| compound | space group | system | functional | volume [Å³ per atom] |
|---|---|---|---|---|
| Hf$_4$ZrN$_4$ | I4/m | -1% biaxial strain in the (001) plane | r2SCAN | 13 |
| YTaN$_2$O | P4mm | at 2.5 GPa | PET-MAD-S 1.6+D3(BJ) (machine-learned potential) | 13 |